DFT results

At the PBEsol level, niobium replacing ruthenium in B20 RuSi (1 in every 16 substituted) shows a ΔE_sub of 0.84 eV.
At the r2SCAN level, Ca substituting for Ba in Ba4O3 (P-43m) (1 in 16) shows a ΔE_sub of -0.20 eV.
According to HSE06, aluminum replacing magnesium in rhombohedral Zn2Cd3MgO6 (#146) (1 in every 4 substituted) has a ΔE_sub of -1.01 eV.
At the BEEF-vdW level, S substituting for O in Li5AuO4 (C2/m) (1 in 16) (remark: doubtful: it includes the strain energy of another functional's geometry) shows a ΔE_sub of 2.39 eV.